Within DFT (PBE), Ir_Fe in pyrite FeS2 (on 1 of 8 sublattice sites) is found to have a lattice parameter a of 5.441 Å, a doped-site bond distance d_avg, averaged over the 6 nearest neighbours of 2.348 Å and a change in cell volume per atom of 2.046 %. The (11-20) surface of InGaN2 (P3m1) (10.1 Å film) was studied in HSE06@PBE, where its EA equals 4.43 eV. Within HSE06@PBE, Ba2ZrPbO6 (P4/mmm) is found to have a calculated VBM–CBM gap of 3.41 eV. Within SevenNet-0 (machine-learned potential), Ti3CoPd2Ge3 (Amm2) is found to have a formation enthalpy of -0.71 eV/atom. The (100) face of TaNO (C2/m) (film thickness 18.6 Å) was studied in DFT (PBEsol), where its VBM depth below vacuum equals 6.86 eV. Ga2AlAsNP (C222_1) was studied in PET-OMAD-S (machine-learned potential), where its bulk modulus B0 equals 98 GPa. Within DFT (PBEsol), the (10-10) face of 3R-CuInO2 (film thickness 5.7 Å) is found to have an E_vac − EF of 5.56 eV. Within DFT (PBEsol), neutral V_Cl in vacancy-ordered double perovskite Rb2PtCl6 (36-atom supercell, referenced to the pure elements) is found to have a formation enthalpy of 1.77 eV.